Computed values

Crystal	Symmetry	System	Theory	Remark	Result
B1 LaAs	-	under uniaxial strain of +1.5% in the [110] direction	optB88-vdW	without LO-TO splitting	top optical phonon 133 cm-1
Ag6SnSb (silver tin antimonide)	Pmm2	ε_biax = +3% in the (001) plane	DFT (PBEsol)	doubtful	energy relative to the unstrained cell 11.72 meV/atom
Ag3AuS2 (silver gold sulfide)	Ibam	-	DFT (LDA)	doubtful: the gap is so narrow that the bands may be crossed or inverted	theoretical band gap 0.1 eV
intermetallic TaNbW5Mo	R3m	-	SevenNet-l3i5 (machine-learned potential)	-	elastic constant C44 68.96 GPa; Poisson's ratio (Hill average) 0.381; longitudinal speed of sound in a polycrystal 4.750 km/s; transverse speed of sound in a polycrystal 2.087 km/s; elastic Debye temperature 275.4 K